First-principles data

When the reaction Ru(C2H5)Cp(CO)2* → Ru(C2H4)Cp(CO)2* + H* on Ru(10-15) precovered with 8.9 O per nm² (1.69 nm² cell) is calculated with optB88-vdW//rev-vdW-DF2 (remark: the same calculation in rev-vdW-DF2 missed its lab check on clean surfaces' barriers; the layer has a lower arrangement that the search missed; the layer rearranges into a higher form than its reference, and a lower one may exist; the search may have missed a lower arrangement of the layer; it binds differently on the clean surface; further bonds break past the saddle), the change in transition-state energy from the clean surface, with both energies relative to the gas is 1.56 eV.